With HISS, we obtain for missing O atom near the interface of amorphous ZrO2 with amorphous Al2O3 (distance from interface 1 into the amorphous Al2O3: 5.2 Å) (remark: one site in one model; a nearby site is lower; a lower state of another sort isn't counted; a lower structure may be missing; the same calculation in HSE06 missed its lab check) a +2/0 CTL referenced to the VBM of amorphous ZrO2 of 3.20 eV.
With r2SCAN, we obtain for an O vacancy with added N near the interface of amorphous ZrO2 on amorphous SiO2 (0.3 Å into the amorphous ZrO2 from interface 1) (remark: one site in one model; the glass itself may hold the carrier; the same calculation in HSE06 missed its lab check) a +1/-1 CTL referenced to the VBM of amorphous ZrO2 of 0.92 eV.